{"compound": "GaAl2N3", "space_group": "P3m1", "system": "Mg on the Al site (Mg_{Al}) (site 1 of 4), with 25% magnesium", "method": "DFT (PBEsol)", "remark": "doubtful: the moment doesn't fit the electron count, so bands are partly filled on this k-mesh", "net spin magnetisation per cell [μ_B]": 0.884, "largest on-site spin moment [μ_B]": 0.302}
{"compound": "zircon-type ScPO4", "space_group": "I4_1/amd", "system": "(110) surface, 9.4 Å thick layer", "method": "r2SCAN meta-GGA", "remark": "doubtful: it includes the strain energy of another functional's geometry", "E_surf [J m⁻²]": 1.02}